Calculated properties

Compound, Case, Method, Remark, Result
B_i (intralayer) in free-standing monolayer 2H-WSe2, -, HSE06, the same atoms are lower as another defect; not checked against measurements, binding energy of the free neutral atom to the sheet (positive if bound) 3.21 eV
"loss of one I atom from adsorbed Al(CH3)I to the surface, forming Al(CH3)* and I*, on Al-terminated Al3Ti(110)", -, harmonic transition-state theory on rev-vdW-DF2, this method missed its lab check on barriers, "log10(k1/s⁻¹), forward step, T = 200 °C 11.9; log10(k1/s⁻¹), forward step, T = 300 °C 12.0; log10(k1/s⁻¹), forward step, T = 400 °C 12.0; 300 °C reverse rate constant per site at unit coverages, log10(k/s⁻¹) 12.3"
"H/GaN(0001), with the reaction site excluded from the H coverage", "reaction AlCH3(g) + NH2* → NH(AlH(CH3))* (insertion in a surface bond) at a surface Ga atom, H on three top atoms in four, a neighbouring Ga bears H, 1.05 nm² cell", transition-state theory on RPBE//r2SCAN+rVV10, not checked against measurements; a higher saddle may lie on the way; the surface rearranged as it relaxed, log10 k_ads→TS (k in s⁻¹) at 700 °C 3.8; log10 k_ads→TS (k in s⁻¹) at 900 °C 5.4; log10 k_ads→TS (k in s⁻¹) at 1100 °C 6.5
"one Ag atom on free-standing monolayer 1T-TiS2 with two S vacancies, one in each face and as close as they can be", where it lands, r2SCAN+rVV10, -, QTAIM charge of Ag -0.19 e; Hirshfeld magnetic moment of Ag 0.00 μ_B; N↑ − N↓ 3 μ_B; shortest Ag-Ti distance 2.75 Å
gas-phase DEA reaction V(O)H3 + e⁻ → VH3⁻ + O, -, B2GP-PLYP-D3(BJ)//ωB97X-D3(BJ), not checked against measurements, thermodynamic threshold energy at 0 K 5.40 eV
the gas-phase dissociation ZnPh2 → ZnPh + Ph, -, ωB97M-V//ωB97X-D3(BJ), not checked against measurements, 0 K bond dissociation energy 3.58 eV
gas-phase reaction Mo(NtBu)2Cl2 → Mo(NtBu)2Cl + Cl, -, a collision-limit estimate on ωB97M-V//PBE0-D3(BJ), not checked against measurements, log10 of the upper limit to the high-pressure-limit rate constant (s⁻¹) at 200 °C -26.5; log10 of the upper limit to the high-pressure-limit rate constant (s⁻¹) at 300 °C -18.7; log10 of the upper limit to the high-pressure-limit rate constant (s⁻¹) at 400 °C -13.3
gaseous CHBrI, name: bromoiodomethyl radical, B2GP-PLYP-D3(BJ)//ωB97X-D3(BJ), not checked against measurements, vertical ionization energy 7.94 eV; vertical electron affinity 0.71 eV; EA (adiabatic) 1.73 eV; vertical detachment energy of the anion 2.65 eV